Simulation summary

| Compound | Symmetry | Method | Result |
|---|---|---|---|
| Gd$_{2}$H$_{4}$S | R$\bar{3}$m | r2SCAN meta-GGA | electron DOS mass m$_{de}$ 3.7 m_0; 300 K effective density of conduction-band states N$_{C}$ 1.8e+20 per cm³; energy offset of the next same-spin conduction band 0.18 eV; effective mass of a hole (m*$_{h}$) 0.28 m_0; DOS effective mass m*$_{DOS}$ (holes) 0.59 m_0; effective density of states in the valence band at 300 K 1.1e+19 per cm³ |
| Eu5(PO4)3Cl | P63/m | r2SCAN meta-GGA | electron DOS mass m$_{de}$ 0.32 m_0; 300 K effective density of conduction-band states N$_{C}$ 4.6e+18 per cm³; energy offset of the next same-spin conduction band 0.36 eV; ΔE from CBM to opposite-spin CBM 0.45 eV; DOS effective mass m*$_{DOS}$ (holes) 26 m_0; effective density of states in the valence band at 300 K 3.2e+21 per cm³ |
| ordered Mg$_{0.5}$Hg$_{0.5}$S | Pmc2$_{1}$ | r2SCAN meta-GGA | electron DOS mass m$_{de}$ 0.20 m_0; 300 K effective density of conduction-band states N$_{C}$ 2.3e+18 per cm³; gap to the next-higher conduction band 0.98 eV; effective mass of a hole (m*$_{h}$) 1.2 m_0; DOS effective mass m*$_{DOS}$ (holes) 1.6 m_0; effective density of states in the valence band at 300 K 4.9e+19 per cm³ |
| ScRhO$_{3}$ | Cmcm | r2SCAN meta-GGA | electron DOS mass m$_{de}$ 1.2 m_0; 300 K effective density of conduction-band states N$_{C}$ 3.2e+19 per cm³; gap to the next-higher conduction band 0.48 eV; effective mass of a hole (m*$_{h}$) 3.5 m_0; DOS effective mass m*$_{DOS}$ (holes) 5.6 m_0; effective density of states in the valence band at 300 K 3.3e+20 per cm³ |
| Ca$_{2}$MgAl$_{2}$Si$_{3}$O$_{12}$ | P$\bar{1}$ | r2SCAN meta-GGA | electron DOS mass m$_{de}$ 0.46 m_0; 300 K effective density of conduction-band states N$_{C}$ 7.8e+18 per cm³; gap to the next-higher conduction band 1.19 eV; effective mass of a hole (m*$_{h}$) 15 m_0; DOS effective mass m*$_{DOS}$ (holes) 15 m_0; effective density of states in the valence band at 300 K 1.5e+21 per cm³ |
| C$_{15}$H$_{8}$Cl$_{5}$NO | P$\bar{1}$ | r²SCAN+rVV10 | electron DOS mass m$_{de}$ 4.7 m_0; 300 K effective density of conduction-band states N$_{C}$ 2.6e+20 per cm³; gap to the next-higher conduction band 0.02 eV; effective mass of a hole (m*$_{h}$) 40 m_0; DOS effective mass m*$_{DOS}$ (holes) 12 m_0; effective density of states in the valence band at 300 K 1e+21 per cm³ |
| Li$_{2}$MgSnCl$_{6}$ | R3 | r2SCAN meta-GGA | electron DOS mass m$_{de}$ 1.3 m_0; 300 K effective density of conduction-band states N$_{C}$ 3.7e+19 per cm³; gap to the next-higher conduction band 0.62 eV; effective mass of a hole (m*$_{h}$) 5.2 m_0; DOS effective mass m*$_{DOS}$ (holes) 9.9 m_0; effective density of states in the valence band at 300 K 7.8e+20 per cm³ |
| Rb3ZnNi2F9 | P-3m1 | r²SCAN+U | electron DOS mass m$_{de}$ 7.7 m_0; 300 K effective density of conduction-band states N$_{C}$ 5.4e+20 per cm³; energy offset of the next same-spin conduction band 0.08 eV; effective mass of a hole (m*$_{h}$) 22 m_0; DOS effective mass m*$_{DOS}$ (holes) 32 m_0; effective density of states in the valence band at 300 K 4.5e+21 per cm³ |
| Al(NH3)3Cl3 | P-1 | r²SCAN+rVV10 | electron DOS mass m$_{de}$ 0.41 m_0; 300 K effective density of conduction-band states N$_{C}$ 6.7e+18 per cm³; gap to the next-higher conduction band 1.17 eV; effective mass of a hole (m*$_{h}$) 6.1 m_0; DOS effective mass m*$_{DOS}$ (holes) 6.5 m_0; effective density of states in the valence band at 300 K 4.1e+20 per cm³ |
| RbAg$_{2}$PSeS$_{3}$ | Cm | r2SCAN meta-GGA | electron DOS mass m$_{de}$ 0.25 m_0; 300 K effective density of conduction-band states N$_{C}$ 3e+18 per cm³; gap to the next-higher conduction band 1.79 eV; effective mass of a hole (m*$_{h}$) 0.63 m_0; DOS effective mass m*$_{DOS}$ (holes) 0.61 m_0; effective density of states in the valence band at 300 K 1.2e+19 per cm³ |
| BaTa2V2O11 | R-3m | r2SCAN meta-GGA | electron DOS mass m$_{de}$ 1.8 m_0; 300 K effective density of conduction-band states N$_{C}$ 6.2e+19 per cm³; gap to the next-higher conduction band 0.00 eV; effective mass of a hole (m*$_{h}$) 2.4 m_0; DOS effective mass m*$_{DOS}$ (holes) 3.6 m_0; effective density of states in the valence band at 300 K 1.7e+20 per cm³ |
| LiCuThS$_{3}$ | Cmcm | r2SCAN meta-GGA | electron DOS mass m$_{de}$ 1.5 m_0; 300 K effective density of conduction-band states N$_{C}$ 4.8e+19 per cm³; gap to the next-higher conduction band 0.00 eV; effective mass of a hole (m*$_{h}$) 1.5 m_0; DOS effective mass m*$_{DOS}$ (holes) 2.3 m_0; effective density of states in the valence band at 300 K 8.5e+19 per cm³ |
| V(BF$_{4}$)$_{2}$ | C2/m | r²SCAN+U+rVV10 | electron DOS mass m$_{de}$ 28 m_0; 300 K effective density of conduction-band states N$_{C}$ 3.8e+21 per cm³; energy offset of the next same-spin conduction band 0.13 eV; ΔE from CBM to opposite-spin CBM 0.93 eV; effective mass of a hole (m*$_{h}$) 49 m_0; DOS effective mass m*$_{DOS}$ (holes) 15 m_0 |
| C$_{18}$H$_{15}$Cl$_{3}$O$_{2}$ | P$\bar{1}$ | r²SCAN+rVV10 | electron DOS mass m$_{de}$ 6.5 m_0; 300 K effective density of conduction-band states N$_{C}$ 4.1e+20 per cm³; gap to the next-higher conduction band 0.00 eV; effective mass of a hole (m*$_{h}$) 3.7 m_0; DOS effective mass m*$_{DOS}$ (holes) 5.8 m_0; effective density of states in the valence band at 300 K 3.5e+20 per cm³ |
| KIn$_{2}$F$_{8}$ | C2/m | r2SCAN meta-GGA | electron DOS mass m$_{de}$ 3.2 m_0; 300 K effective density of conduction-band states N$_{C}$ 1.4e+20 per cm³; ΔE from CBM to opposite-spin CBM 3.73 eV; effective mass of a hole (m*$_{h}$) 5.8 m_0; DOS effective mass m*$_{DOS}$ (holes) 12 m_0; effective density of states in the valence band at 300 K 1.1e+21 per cm³ |
| YVF$_{5}$ | C2/c | r²SCAN+U | electron DOS mass m$_{de}$ 0.64 m_0; 300 K effective density of conduction-band states N$_{C}$ 1.3e+19 per cm³; energy offset of the next same-spin conduction band 0.77 eV; DOS effective mass m*$_{DOS}$ (holes) 38 m_0; effective density of states in the valence band at 300 K 5.8e+21 per cm³; energy offset ΔE to the next same-spin valence band 0.01 eV |